DFT results

Q: What does DFT (r2SCAN) give for orthorhombic CuInSnO4 in Pmc2_1, #26 (external pressure of 5 GPa)?
A: The density of electronic states g(E) within roughly 0.4 eV on either side of the Fermi level is 0.174 states/eV per atom.

Q: What does revTPSS give for monoclinic Mg10TlGa in C2, #5?
A: The density of electronic states g(E) within roughly 0.4 eV on either side of the Fermi level is 0.383 states/eV per atom.

Task: estimate the DFT-PBE result for CdSnO2 in Pm (on the lattice of MgSnO2).
Answer: density of electronic states g(E) within roughly 0.4 eV on either side of the Fermi level 0.071 states/eV per atom

Task: estimate the r2SCAN+D3(BJ) result for monoclinic ordered TiSe0.5Te1.5 in P2_1/m, #11.
Answer: density of electronic states g(E) within roughly 0.4 eV on either side of the Fermi level 0.424 states/eV per atom

Task: estimate the DFT-PBE result for hexagonal ScTaMn4 in P-6m2, #187 ((0001) in-plane biaxial strain of +1.6%).
Answer: density of electronic states g(E) within roughly 0.4 eV on either side of the Fermi level 1.305 states/eV per atom

Q: What does rVV10 give for Y2Ge2Te5 in P3m1 (P3m1 order with 36% unlike pairs)?
A: The density of electronic states g(E) within roughly 0.4 eV on either side of the Fermi level is 0.226 states/eV per atom and the configurational energy relative to the ordered P-3m1 structure containing 29% unlike pairs is 12.55 meV/atom.

Q: What does SCAN give for W2TiVO8 in Pmmm (-3% biaxial strain in the (001) plane) (remark: doubtful)?
A: The density of electronic states g(E) within roughly 0.4 eV on either side of the Fermi level is 0.529 states/eV per atom.

Q: What does DFT-PBEsol give for MnFeNi2 in P4/mmm (-1% biaxial strain in the (001) plane)?
A: The density of electronic states g(E) within roughly 0.4 eV on either side of the Fermi level is 0.986 states/eV per atom, the largest local magnetic moment (spin contribution) is 2.683 Bohr magnetons, the ΔE vs. the undeformed cell is 2.266 meV/atom and the ⟨σ_∥⟩ (tension positive) is -2.929 GPa.

Task: estimate the PW91 result for orthorhombic Hf3Co2Si3 in Cmcm, #63.
Answer: density of electronic states g(E) within roughly 0.4 eV on either side of the Fermi level 0.713 states/eV per atom

Task: estimate the optB88-vdW result for trigonal ordered Sn0.25Si0.75 in P3m1, #156 (under +4.5% shear between [11-20] and [0001]).
Answer: density of electronic states g(E) within roughly 0.4 eV on either side of the Fermi level 0.166 states/eV per atom

Task: estimate the PW91 result for monoclinic ordered Ta0.5Nb0.5N in Pm, #6.
Answer: density of electronic states g(E) within roughly 0.4 eV on either side of the Fermi level 0.092 states/eV per atom

Task: estimate the DFT-PBEsol result for TiSn3S4Se4 in C2/m (+1% biaxial strain in the (010) plane).
Answer: density of electronic states g(E) within roughly 0.4 eV on either side of the Fermi level 0.308 states/eV per atom, ΔE vs. the undeformed cell 1.018 meV/atom and ⟨σ_∥⟩ (tension positive) 0.692 GPa

Task: estimate the DFT-PBEsol result for trigonal Cu3Se2Te in P3m1, #156.
Answer: density of electronic states g(E) within roughly 0.4 eV on either side of the Fermi level 0.352 states/eV per atom

Q: What does DFT-PBE give for cubic RhCo in Fd-3m, #227?
A: The density of electronic states g(E) within roughly 0.4 eV on either side of the Fermi level is 1.314 states/eV per atom, the spin polarisation near the Fermi level is -30.05 % and the largest local magnetic moment (spin contribution) is 1.860 Bohr magnetons.

Q: What does BLYP give for rhombohedral Ti3Mo3Co7 in R3m, #160?
A: The density of electronic states g(E) within roughly 0.4 eV on either side of the Fermi level is 1.165 states/eV per atom.

Task: estimate the PBE+D3(BJ) result for trigonal ordered PtS0.25Se0.75Te in P3m1, #156 (uniaxial strain ∥ [0001]: +2%).
Answer: density of electronic states g(E) within roughly 0.4 eV on either side of the Fermi level 0.355 states/eV per atom